Calculated properties

## gas-phase ligand exchange Ta((CH3)3CN)(N(CH3)2)3 + SiH2Cl2 → TaH((CH3)3CN)(N(CH3)2)2 + SiHCl2N(CH3)2
transition-state theory with Eckart tunneling on PW6B95-D3(BJ)//ωB97X-D3(BJ) results
remark: not checked against measurements
log10 of the bimolecular rate constant in cm³/(molecule·s) at 100 °C (high-pressure limit): -18.8
log10 of the bimolecular rate constant in cm³/(molecule·s) at 200 °C (high-pressure limit): -18.2
log10 of the bimolecular rate constant in cm³/(molecule·s) at 300 °C (high-pressure limit): -17.8
log10 of the bimolecular rate constant in cm³/(molecule·s) at 400 °C (high-pressure limit): -17.5